Simulation summary

At the rev-vdW-DF2 level, RhF6 adsorbed on Si-terminated MnP-structured RhSi(011) (b < a < c) precovered with 20.2 Rh nm⁻² (slab cell with a surface area of 1.58 nm²) (remark: an adsorbed state may be short-lived) shows a shortest F–Rh bond length between adsorbate and surface of 2.05 Å and a longest intra-adsorbate Rh-F bond length of 2.06 Å.